Task: estimate the r2SCAN+rVV10 result for Ag₅Pt₄Ni [Pmmm].
Answer: DOS within ~0.2 eV of EF 0.558 states/eV per atom, near-EF spin polarization -23.59 % and largest single-site spin moment (m_max) 0.964 μB

Task: estimate the GGA-PBEsol result for Ru₂CoNiSi₄ [Cmmm] (remark: doubtful: the average over energy may be far from the value at the Fermi level itself, and can even change the other way).
Answer: DOS within ~0.2 eV of EF 0.635 states/eV per atom

Task: estimate the DFT-LDA result for Au₅Al₂ [I4/mmm] (pressurized to 2.5 GPa) (remark: doubtful: it relaxed to a cell whose proportions differ from the given one's by over 8%).
Answer: DOS within ~0.2 eV of EF 0.259 states/eV per atom

Q: What does r²SCAN give for CdSn4Te5 [I4/mmm]?
A: The DOS within ~0.2 eV of EF is 0.099 states/eV per atom.

Task: estimate the DFT-LDA result for Sc₅Sb₄Se [I4/m] (under uniaxial strain of -0.75% in the [100] direction).
Answer: DOS within ~0.2 eV of EF 0.291 states/eV per atom

Q: What does GGA-PBEsol give for La3In3Si [Imm2] (remark: doubtful: the average over energy may be far from the value at the Fermi level itself, and can even change the other way)?
A: The DOS within ~0.2 eV of EF is 0.932 states/eV per atom.

Q: What does HSE give for Ta₃Ti₃Ir₂ [R32]?
A: The DOS within ~0.2 eV of EF is 0.510 states/eV per atom.

Task: estimate the DFT-LDA result for Mn₂Pt [P3̄m1] (pressurized to 20 GPa).
Answer: DOS within ~0.2 eV of EF 1.401 states/eV per atom, near-EF spin polarization 12.16 % and largest single-site spin moment (m_max) 2.943 μB

Q: What does DFT-LDA give for FeCo₈ [I4/mmm] (under uniaxial strain of +2% in the [100] direction)?
A: The DOS within ~0.2 eV of EF is 1.198 states/eV per atom, the near-EF spin polarization is -53.91 % and the largest single-site spin moment (m_max) is 2.444 μB.

Q: What does GGA-PBEsol give for Fe₅PbAl₄ [P4/mmm]?
A: The DOS within ~0.2 eV of EF is 1.127 states/eV per atom, the near-EF spin polarization is -72.61 %, the largest single-site spin moment (m_max) is 2.214 μB and the orbital magnetic moment μL of the most magnetic species is 0.069 μB.

Task: estimate the r²SCAN result for Zr₂ScRh₃ [Immm] (in the unit cell of Zr₂TiRh₃).
Answer: DOS within ~0.2 eV of EF 0.599 states/eV per atom

Q: What does LAK give for Au₅Li₄ [I4/mmm] (remark: doubtful)?
A: The DOS within ~0.2 eV of EF is 0.329 states/eV per atom.